Formula, Space group, System, Functional, Remark, Result
trigonal TiSnSi2O8, P3, at 4.5 GPa, PBEsol, -, volume change -11.93 %
α-quartz SiO2, P3_221, +0.75% (11-20) biaxial strain, PBE+D3(BJ), -, E_strain 0.478 meV/atom; average of the two in-plane principal stresses (tension taken as positive) 0.847 GPa
ZnSnBr6, -, 2D sheet, RPBE+D3, doubtful: the differences between the cells may be largely numerical noise or rounding, effective mass of electrons 1.16 mₑ
monoclinic YSc2In3N6, C2/m, +0.8% uniaxial deformation along [010], PET-OMAD-S (machine-learned potential), -, volume per atom 12.5 Å³ per atom
HfZrGeSiO8, I-4, -, HSE06, -, calculated bandgap 6.16 eV
rhombohedral ordered Mg0.5Zn0.5O, R3m, -, PBE, -, lowest zone-center optical phonon frequency (negative if imaginary) 119.0 cm⁻¹; mean electronic dielectric constant ε∞ 3.829
hexagonal VMoS2Se2, P-6m2, +0.8% (0001) biaxial strain, PBE+D3(BJ), -, calculated bandgap 0.00 eV
orthorhombic ordered AlAs0.5Sb0.5, C222, -, PBEsol, -, effective mass of electrons 0.21 mₑ